[ωB97M-V/SMD//B3LYP-D4 with 12 explicit outer waters] [Ni(C2H3N3)(H2O)5]²⁺ dissolved in water, octahedral, triplet, ligand bound by 1 ring N, protonated at ring N; ligand, in any protonation state: 1,2,3-triazole: total intrinsic atomic orbital charge on the outer waters = 0.42 e
[PBEsol ΔSCF on r2SCAN+rVV10 geometries] β-Si3N4(0001) with 6.0 NH2 and 6.0 NH per nm², O atom (in C8H8O2Ru; bonded to C; one of 2 alike) of the adsorbed product of the step Ru(chd)(CO)3 → Ru(chd)(CO)2* + CO (chd = 1,3-cyclohexadiene), coverage 0.67 per nm² (remark: its lab check passed, but had no case like this; the product may have lower forms): core-level O 1s binding energy (from the vacuum level of the adsorbate-free surface, calibrated to one measured line) = 536.75 eV
[rev-vdW-DF2] a 2-atom Rh cluster on bare Si(100), with buckled dimers (p(2×2)), lowest form found, including any reaction with the surface (remark: the same calculation in r2SCAN+rVV10 missed its lab check; an atom lies within the surface; includes the cost of raising sunken adatoms to the surface; it reacts with the surface, and a lower structure may well be missing): binding energy per atom against isolated adatoms (positive if bound) = 0.18 eV
[transition-state theory on ωB97M-V//r2SCAN+rVV10] SiO2(101) surface (α-cristobalite) bearing 4.9 OH/nm² as single silanols, reaction O-H* + AlCl3 → O-AlCl2* + HCl (first ligand exchange), 1.63 nm² surface cell (remark: r2SCAN+rVV10 missed its lab check on barriers; a lower path may exist): log10 of the rate constant of crossing the barrier in s⁻¹ (from the adsorbed state, 100 °C) = 4.2, log10 of the rate constant of crossing the barrier in s⁻¹ (from the adsorbed state, 200 °C) = 5.8, log10 of the rate constant of crossing the barrier in s⁻¹ (from the adsorbed state, 300 °C) = 6.9, log10 of the rate constant of crossing the barrier in s⁻¹ (from the adsorbed state, 400 °C) = 7.7
[ωB97X-D3(BJ)] vapor-phase conversion of ZnCl2 and AlI3 into ZnClI and AlClI2 by exchange of ligands: Zn-Cl distance (reacting bond in the first reactant) = 2.08 Å, Zn-Cl Mayer bond order (reacting bond in the first reactant) = 1.10, Hirshfeld charge on the Zn in the first reactant = 0.56 e, Al-I distance (reacting bond in the second reactant) = 2.43 Å, Al-I Mayer bond order (reacting bond in the second reactant) = 1.29, Hirshfeld charge on the Al in the second reactant = 0.35 e
[r2SCAN] amorphous Ga2O3, O vacancy holding one H (charge 0; as H on metal; the missing O was bonded to 3 Ga; nearest metals Ga at 1.8 Å, Ga at 1.8 Å, Ga at 2.5 Å, Ga at 3.1 Å and Ga at 3.4 Å) (remark: not checked against measurements; a learned potential made the glass; this form is never the stable one in HSE06): standard deviation of the whole ESR pattern from In, Ga and H hyperfine splittings = 109.0 mT, standard deviation of the whole ESR pattern from In, Ga and H hyperfine splittings (without the nucleus that adds most) = 16.0 mT, participation ratio of the spin (as a share of a cell of about 180 atoms) = 0.032
[r2SCAN+rVV10] t-ZrO2 (P42/nmc), in-plane lattice fixed to the polar phase's (011) plane at -2% biaxial strain, most stable orientation of this phase (remark: this method missed its lab check; functionals disagree widely): mean static permittivity (at fixed strain) = 56.8, static permittivity normal to the film (at fixed strain, with its fourfold axis in the film's plane) = 113.2, lowest principal static permittivity (at fixed strain) = 18.4, middle principal static permittivity (at fixed strain) = 38.8, highest principal static permittivity (at fixed strain) = 113.2
[PBE0-D3(BJ)/SMD//B3LYP-D4 with no outer waters and a literature proton hydration energy] aqueous half-reaction [MoO2F2(OH)]⁻ + H2O + e⁻ ⇌ [MoOF2(OH)3]²⁻ (remark: the same calculation in ωB97M-V/SMD missed its lab check; the method's mean absolute error on like measurements is 0.38 V): standard reduction potential vs SHE = -0.85 V
[r2SCAN on HSE06 geometries] zinc-blende GaP [F-43m], vacancy of Ga next to a vacancy of P, charge +1, spin 1/2, about Cs symmetry: net spin on all the Ga atoms = 0.08 electrons, net spin on all the P atoms = 0.92 electrons
[PBE0-D3(BJ)] gaseous NiMe2(tmeda), tmeda: tetramethylethylenediamine: dipole moment = 6.75 D, HOMO energy = -4.69 eV, calculated HOMO-LUMO gap = 4.24 eV, zero-point energy = 786.3 kJ/mol, standard entropy at 298 K = 489 J/(mol K), harmonic wavenumber of the strongest infrared band = 2977 cm-1
[ωB97X-D3(BJ)] reactant complex of the gas-phase abstraction Co(tmeda)Cl2 + CH3 → Co(tmeda)Cl + CH3Cl, triplet; tmeda: tetramethylethylenediamine (remark: spin-contaminated): entropy at 298 K and 1 bar relative to the separated reactants = -167.5 J/(mol K), Co-C distance (additional bond between the two reactants) = 1.99 Å, Co-C Mayer bond order (additional bond between the two reactants) = 0.88, total Hirshfeld charge on the first reactant's atoms = 0.02 e, net spin population on the first reactant's atoms = 2.33
[optB86b-vdW] 5-layer MoS2 slab with the stacking sequence AbA-CaC-AcA-CaC-AbA, stacking listed bottom to top, anions in uppercase (remark: not checked against measurements): mean electrostatic potential at layer 2's atoms minus layer 1's (from the bottom) = 65.0 mV, mean electrostatic potential at layer 3's atoms minus layer 2's (from the bottom) = -0.1 mV, mean electrostatic potential at layer 4's atoms minus layer 3's (from the bottom) = 0.1 mV, mean electrostatic potential at layer 5's atoms minus layer 4's (from the bottom) = -65.0 mV
[r2SCAN] amorphous-phase InGaZnO4, O atom (bonded to 2 Ga and 1 Zn; 3.80 Å from the defect) at interstitial H (charge +1; as a hydroxyl; nearest metals Zn at 2.2 Å, In at 2.5 Å, In at 2.6 Å, Ga at 2.6 Å and In at 2.7 Å) (remark: such values missed their lab check; a learned potential made the glass): quadrupole coupling C_Q of ¹⁷O = 4.67 MHz, field-gradient asymmetry η = 0.22
[r2SCAN+rVV10] amorphous hydrogenated silicon carbonitride (a-SiCN:H) containing 21 at.% hydrogen (Si46N32C26H28 model), one H2O molecule, lowest-energy interstitial site of one cell, centre 2.05 Å from the nearest pristine host atom, shortest nonbonded contact H···H 2.00 Å (remark: not checked against measurements; the glass is a bond-switching model; for the intact gas, which may also react with the glass): solution energy (from the free gas, negative if bound) = -0.72 eV, zero-point correction to the solution energy = 0.09 eV
[rev-vdW-DF2] TiN(111), with a full layer of O in the places of the next N, band of the antisymmetric Ti-O stretch of O bonded to three Ti (22 modes per cell), cell area 0.9 nm² (remark: such values missed their lab check in r2SCAN+rVV10; an idealized termination; less sure, as it couples to atoms that were held): harmonic wavenumber (intensity-weighted mean) = 405 cm-1
[rev-vdW-DF2] bond scission of adsorbed NH2 that gives NH* and H* on iridium (111) (remark: this method missed its lab check): activation barrier from the adsorbed reactant = 1.04 eV
[harmonic transition-state theory on RPBE//rev-vdW-DF2] dissociation of adsorbed SiCl3OC(CH3)(CHC(CH3)(O)) into adsorbed SiCl2OC(CH3)(CHC(CH3)(O)) and an adsorbed Cl atom on the Si-terminated (111) surface of CoSi2: log10 of the backward rate constant in s⁻¹ (300 °C, per site at unit coverages) = -3.4, log10 of the reaction probability per collision from the gas (300 °C) = -23.7
[ωB97X-D3(BJ)] gaseous CH3CH2SSiH2NHSiH2NH2: dipole moment = 1.33 D
[optB88-vdW//rev-vdW-DF2] Mo(CO)3 adsorbate on Mo(321) (remark: the same calculation in rev-vdW-DF2 missed its lab check): formation energy (against Mo(s), CH4(g), H2O(g) and H2(g)) = 1.78 eV
[HISS] monoclinic HfO2 [P21/c], Mg on Hf's site, net spin 1 μB at charge +1 and 0 μB at charge 0 (remark: the same atoms are lower as another defect; the host also self-traps holes; such values missed their lab check): vertical photoionization energy (hole release from charge +1) = 2.84 eV
[ωB97M-V//ωB97X-D3(BJ)] the gas-phase dissociation MoO2Cl2(SMe2)⁺ (rearranged) → MoOCl2(SMe2)⁺ + O (remark: not checked against measurements): dissociation energy at 0 K = 4.27 eV
[r2SCAN] a-InGaO (In:Ga = 3:1), 108 O atoms, no defects, quench #3 (remark: not checked against measurements; a learned potential made the glass): mean initial-state O 1s binding-energy shift (of the 29 bonded to 2 In and 1 Ga, relative to the mean of all) = -0.08 eV, mean initial-state O 1s binding-energy shift (of the 3 bonded to 2 In and 2 Ga, relative to the mean of all) = 0.52 eV, mean initial-state O 1s binding-energy shift (of the 15 bonded to 3 In, relative to the mean of all) = -0.34 eV, mean initial-state O 1s binding-energy shift (of the 24 bonded to 3 In and 1 Ga, relative to the mean of all) = 0.14 eV, mean initial-state O 1s binding-energy shift (of the 29 bonded to 4 In, relative to the mean of all) = 0.08 eV, mean initial-state O 1s binding-energy shift (of the 8 bonded to 1 In and 2 Ga, relative to the mean of all) = -0.01 eV
[optB88-vdW//rev-vdW-DF2] the reaction CNC(CH2)NC* → CH2CNC* + CN* on Ni(111) (remark: not checked against measurements): reaction energy (each species adsorbed separately) = 0.84 eV
[transition-state theory on optB88-vdW//r2SCAN+rVV10 (no better than guessing on published processes)] bare W(110) versus amorphous Si3N4 with 4.3 NH2 and 4.3 NH per nm², initial uptake of HfCl4 after the inhibitor N,N-dimethylaniline (100 Pa; a full layer wherever it stays), precursor at 10 Pa (remark: r2SCAN+rVV10 missed its lab check on sticking probabilities; first steps on ideal surfaces, not a film's selectivity; one patch of a glass that a learned potential made; the limits are for a further step that takes 1 s or no time; the slab has a lower form; this approach missed its lab check on selectivity; uptake on Si3N4 may be too high; uptake on W(110) may be too low): lower limit of log10 of the uptake rate on W(110) over that on Si3N4 (150 °C) = -9.3, lower limit of log10 of the uptake rate on W(110) over that on Si3N4 (250 °C) = -10.9, lower limit of log10 of the uptake rate on W(110) over that on Si3N4 (350 °C) = -12.0, upper limit of log10 of the uptake rate on W(110) over that on Si3N4 (150 °C) = 0.0, upper limit of log10 of the uptake rate on W(110) over that on Si3N4 (250 °C) = 0.0, upper limit of log10 of the uptake rate on W(110) over that on Si3N4 (350 °C) = -0.2